* an N vacancy near the interface of Si3N4 on the polar faces of Al0.25Ga0.75N, 3.7 Å into the amorphous Si3N4 from interface 2, the N face, (000-1), of Al0.25Ga0.75N against Si3N4, at a site bonded to 3 Si: HISS (remark: one site in one model; includes a wider rearrangement of the stack; the defect moves or rebonds away from this site; not converged with the cell's size; the same calculation in HSE06 missed its lab check) effective correlation energy U (charge +2) -3.08 eV
* Ni substituting for Si at the Σ11 (113)[1-10] symmetric tilt grain boundary in fluorite CoSi2, GB solute coverage = 2.13 atoms nm⁻²: r²SCAN + Landauer transport (remark: this method missed its lab check on pure metals' clean boundaries; may not be converged) specific resistance added to the clean boundary's -0.5 fΩ m², specific resistance 1.48 fΩ m², mean electron reflection probability 54.3 %, Landauer conductance per area 0.3663 ×10¹⁵ S/m²
* Cu [Fm-3m], substitutional Ti solute on the Cu site at a coherent (111) twin boundary: DFT (r2SCAN) Bader charge of Ti (on the site nearest the fault plane) 1.39 e, distance from Ti to its nearest atom (on the site nearest the fault plane) 2.565 Å, Bader charge of Ti (far from the fault) 1.38 e, distance from Ti to its nearest atom (far from the fault) 2.565 Å, relaxation volume (far from the fault) 5.2 Å³
* single gas-phase pair of neutral Cd and Lu atoms, CM-frame energies, classical scattering off the repulsive wall of the lowest electronic state found: scalar-relativistic r²SCAN (remark: not checked against measurements) momentum-transfer cross section (at 100 eV) 5.23 Å², momentum-transfer cross section (at 300 eV) 3.35 Å², momentum-transfer cross section (at 1000 eV) 1.96 Å², momentum-transfer cross section (at 3000 eV) 1.11 Å²
* NiAl [Pm-3m], P bound to the Ni vacancy: RPBE on rescaled r²SCAN geometries (remark: not checked against measurements) log10 of the vacancies per host atom needed to trap half of the P (100 °C) -36.6, log10 of the vacancies per host atom needed to trap half of the P (400 °C) -20.1, log10 of the vacancies per host atom needed to trap half of the P (800 °C) -12.5
* R3m-structured InGaZnO4 with 7.7×10²⁰ Ge atoms per cubic centimeter in place of 6.25% of its Ga atoms, crystalline, separate Ga and Zn layers, periodic dopants (q = 0), undoped r2SCAN cell, w/o SOC: LAK on r²SCAN geometries (remark: not checked against measurements) number of free electrons per dopant 1
* amorphous In-Ga-Zn oxide (In:Ga:Zn = 10:1:1), O atom (neighbours Ga at 1.88 Å (which has 4 O), In at 2.14 Å (5 O), In at 2.19 Å (6 O), In at 2.28 Å (5 O); 2.76 Å from the defect) at interstitial H (charge -1; as H on metal; nearest metals In at 1.8 Å, In at 2.1 Å, In at 2.9 Å, In at 2.9 Å and In at 3.2 Å): LAK on r²SCAN geometries (remark: such values missed their lab check; a learned potential made the glass; usually not the lowest form at this charge) quadrupole coupling C_Q of ¹⁷O 2.53 MHz, field-gradient asymmetry η 0.84
* wurtzite Al0.75Sc0.25N with Ge on 6.25% of the cation sites and compensating vacancies on 2.08% of the cation sites, stress-free, one quasi-random Al32Sc12Ge3N48 cell, single domain: DFT (PBEsol) (remark: not checked against measurements) piezoelectric constant e33 2.27 C/m², piezoelectric constant e31 -0.59 C/m², piezoelectric constant e15 -0.30 C/m², piezoelectric constant e31,f of a clamped film -1.78 C/m²
* the reaction cyclo[C(CC)CHCHCHCHCH]* → cyclo[C(CC)CCHCHCHCH]* + H* on Mo(111): harmonic transition-state theory on rev-vdW-DF2 (remark: this method missed its lab check on barriers; a lower minimum than the products' lies just after the saddle) log10 of the backward rate constant in s⁻¹ (300 °C, per site at unit coverages) 4.8
* a-SiO2 (4.1 OH/nm²), C atom (in a molecule with no bond to the surface; bonded to 2 H and 2 C; 0.4 Å below the adsorbate-free surface's top heavy atom) of intact adsorbed BuSH, surface coverage 0.69 nm⁻²: r²SCAN on r²SCAN+rVV10 geometries (remark: one small patch, and a learned potential made the glass; the surface is metastable, as it has a lower form) Bader charge of C (ground state) 0.14 e, Bader charge of C (with the core hole, counting its charge) -1.04 e, adsorbate's gain of Bader electrons with the core hole (which overstates the charge transfer) 0.07
* gas-phase dissociation Rh(allyl)(CO)3⁻ (rearranged) → Rh(CO)3 + allyl⁻: ωB97M-V//ωB97X-D3(BJ) (remark: not checked against measurements) dissociation energy at 0 K 2.36 eV
* gas-phase dissociative ionization e⁻ + Fe(CO)4(NCMe) → Fe(CO)4 + MeCN⁺ + 2 e⁻, NCMe: acetonitrile: PBE0-D3(BJ)//ωB97X-D3(BJ) (remark: not checked against measurements; the double hybrid and the other functionals disagree; a ground state's spin is unsure) thermochemical threshold energy at 0 K 12.72 eV
* hydrogen at the coincidence-lattice interface of rhodium (111) with the (0001) face of β-phase Si3N4, A = 1.56 nm² per solute, coincidence lattice of 25:3 surface meshes, azimuthal rotation 30°, Si3N4 strained by 2% and 2%: RPBE (remark: the same calculation in r2SCAN missed its lab check; an idealized interface, with no sites tried inside the Si3N4; includes a transfer of charge that parted faces wouldn't have) Rice-Wang change in the work of separation per solute atom (negative if embrittling) (solute on the Si3N4 fracture surface) -0.47 eV
* initially bare Al(111), after adsorbing 29.0 H per nm², reaction H(g) → H(surface), 0.83 nm² cell: r²SCAN+rVV10 (remark: this method missed its lab check; a rebuilt layer, which a real surface needn't reach) mean reaction energy (from zero up to this coverage) -2.29 eV
* bond scission of adsorbed NH2NH that gives NH2N* and H* on nickel (111): rev-vdW-DF2 (remark: not checked against measurements) reaction energy (each species adsorbed separately) -0.19 eV
* the reaction C2H4* → 2 CH2* on Si-terminated IrSi(011) (axes b < a < c): harmonic transition-state theory on rev-vdW-DF2 (remark: this method missed its lab check on barriers) log10 of the forward rate constant in s⁻¹ (200 °C) -2.7, log10 of the forward rate constant in s⁻¹ (300 °C) 0.0, log10 of the forward rate constant in s⁻¹ (400 °C) 2.0, log10 of the backward rate constant in s⁻¹ (300 °C, per site at unit coverages) 2.0, log10 of the reaction probability per collision from the gas (300 °C) -7.3